Computed values

crystal & symmetry & case & theory & result \\
\hline
Pd₆GeSi₂ & P6̄ & under an applied pressure of 6 GPa & PW91 & volume per atom 14 A^3/atom \\
CdAl₁₃Co₂ & Amm2 & - & GGA-PBEsol & average DOS within approximately ±0.4 eV of the Fermi level 0.422 states/eV per atom \\